Calculated properties

CH3OH* → CH3O* + H* reaction on toluene-precovered (1.1 toluene/nm²) Mo(110), surface cell area 1.75 nm²
functional: optB88-vdW//rev-vdW-DF2
remark: the same calculation in rev-vdW-DF2 missed its lab check on clean surfaces' barriers; any barrier to entering the layer is left out
energy of the activated complex relative to the reactant in the gas phase: -0.51 eV

dissociation of adsorbed HCOOH into adsorbed HCOO and H on CH2CHCH2-precovered Ru(0001) (2.9 CH2CHCH2 per nm²), surface cell area 1.02 nm²
functional: rev-vdW-DF2
remark: this method missed its lab check on clean surfaces' barriers; any barrier to entering the layer is left out
energy of the activated complex relative to the reactant in the gas phase: -0.69 eV